First-principles data

- Al₂NiCo₅Nb₄ (Amm2): r2SCAN volume 13.1 A^3/atom
- AlIn₂As₂Sb (C2/m): r2SCAN electronic DOS in a window of about ±0.4 eV centered on the Fermi energy 0.396 states/eV per atom
- BaO₂F (R3m), neutral F monovacancy, 32-atom host supercell: HSEsol (remark: doubtful: the cells may be in different spin or electronic states, so their differences needn't come from the stated change) electronic DOS in a window of about ±0.4 eV centered on the Fermi energy 0.402 states/eV per atom
- BiZnSrH(112̄0) surface (P3m1), 6.7-Å-thick slab: r2SCAN valence band maximum below the vacuum level 4.32 eV
- Sn₅Ge₃Si₄ (P1), neutral Ge monovacancy (next to 2 Si and 2 Sn), supercell size: 24 atoms, reference: pure elements: r2SCAN (remark: doubtful) E_form 1.28 eV
- CdAg₂GeSe₃Te(010) surface (Cm), 4.2-Å-thick slab: r2SCAN E_vac − E_CBM 3.88 eV
- GaIn₂Sc₂N₅(100) surface (C2/m), 9.2-Å-thick slab: r2SCAN+SOC workfunction 5.23 eV
- In₂ZnGeO₆ (R3), neutral interstitial Cu atom, 40-atom host supercell: r2SCAN calculated largest spacing between adjacent energy levels near the Fermi level 0.813 eV, calculated HOMO-LUMO gap 0.000 eV
- PdFe₄Hf (F4̄3m), neutral Pd-on-Hf antisite defect, supercell size: 24 atoms, reference: pure elements: r2SCAN E_form 1.28 eV
- ZrRb₂BrCl₅ (I4mm): PBEsol highest zone-center phonon frequency of the computed cell 317.3 cm^-1, formation energy referenced to the Fm3̄m phases of Rb₂ZrBr₆ and Rb₂ZrCl₆ 1.949 meV/atom
- NbGeTe₄ (Cmc2₁): r2SCAN+D3(BJ) electronic DOS in a window of about ±0.4 eV centered on the Fermi energy 0.410 states/eV per atom
- Ti6PdIn (Pm-3), Au substituting for Pd, 1 in 4: r2SCAN-L electronic DOS in a window of about ±0.4 eV centered on the Fermi energy 1.243 states/eV per atom
- ZnNi₃Ca₂Si₄ (C222): LDA electronic DOS in a window of about ±0.4 eV centered on the Fermi energy 0.444 states/eV per atom
- Cu₅Ge(100) surface (C2/m), 3.8-Å-thick slab: HSE06 electronic DOS in a window of about ±0.2 eV centered on the Fermi energy 0.229 states/eV per atom
- EuIn2Ir4Ge4 (I-42m), (100) surface, 10.4 Å film: HSE06 workfunction 4.58 eV
- Ni₃Sr₂, (110) thin film, around 9 Å in thickness: HSE06 calculated electronic band gap 0.00 eV